First-principles data

compound; functional; remark; upper-terrace diffusion barrier (hopping) [eV]; hop barrier for an adatom attached at the step's foot, moving along the step [eV]; Ea for step descent by hopping (initial state at the upper step edge) [eV]; additional step-edge barrier for hopping down, taken as descent saddle energy minus terrace saddle energy [eV]; step-down diffusion barrier via atomic exchange, relative to the upper-edge site [eV]; Ehrlich–Schwoebel barrier for exchange (step-descent saddle energy minus terrace saddle energy) [eV]
stepped Cu(100) with a single Cu adatom and a close-packed step having Ru at every second edge position; RPBE; "the same calculation in r2SCAN+rVV10 missed its lab check on barriers; the added element's arrangement is assumed"; 0.513; 0.273; 0.571; -0.121; 0.415; -0.277
a single Mo adatom at a close-packed step of Ir(100); r2SCAN+rVV10; this method missed its lab check on barriers; 1.359; 1.146; 1.767; 0.693; 1.109; 0.035